{"compound": "RuSi", "space_group": "Pm-3m, No. 221", "system": "O bound to the Si vacancy", "method": "r2SCAN+rVV10 on rescaled r2SCAN geometries", "remark": "not checked against measurements", "log10 of the vacancies per host atom needed to trap half of the O (100 °C)": -15.2, "log10 of the vacancies per host atom needed to trap half of the O (400 °C)": -8.4, "log10 of the vacancies per host atom needed to trap half of the O (800 °C)": -5.3}
{"compound": "the gas-phase dissociative electron attachment e⁻ + Ru(allyl)I(CO)2 → Ru(allyl)I(CO)⁻ + CO", "method": "PBE0-D3(BJ)//ωB97X-D3(BJ)", "remark": "not checked against measurements", "thermochemical threshold energy at 0 K [eV]": -0.48}